First-principles data

We ran transition-state theory on HSE06-D3(BJ)//r²SCAN+rVV10 on the reaction O-H* + (O)2AlCl* → (O)3Al* + HCl (later ligand exchange; following O-H* + AlCl3 → O-AlCl2* + HCl and then O-H* + O-AlCl2* → (O)2AlCl* + HCl; the grafted Al is bonded to two O and one OH of the surface) on amorphous SiO2 with a surface OH concentration of 4.1 per nm² (surface cell area 1.45 nm²) (remark: r2SCAN+rVV10 missed its lab check on barriers; one patch of a glass that a learned potential made; the products lie above the transition state) and found that its log₁₀ of the first-order rate constant for barrier crossing at 100 °C, in s⁻¹ is 0.1, its log₁₀ of the first-order rate constant for barrier crossing at 200 °C, in s⁻¹ is 2.9, its log₁₀ of the first-order rate constant for barrier crossing at 300 °C, in s⁻¹ is 4.7 and its log₁₀ of the first-order rate constant for barrier crossing at 400 °C, in s⁻¹ is 5.9.

When a Zn atom (bonded to 4 O; 2.47 Å from the defect) at interstitial H (charge -1; as a hydroxyl; nearest metals Ga at 2.4 Å, Zn at 2.5 Å, Ga at 2.7 Å, In at 2.9 Å and Zn at 3.0 Å) in low-density amorphous InGaZnO4 (5.53 g/cm³) is calculated with LAK on r²SCAN geometries (remark: such values missed their lab check; a learned potential made the glass; metals trap two of the electrons, and in HSE06 such forms are almost never as stable as charge +1; includes a lasting rearrangement of the glass), the C_Q(⁶⁷Zn) is 23.2 MHz.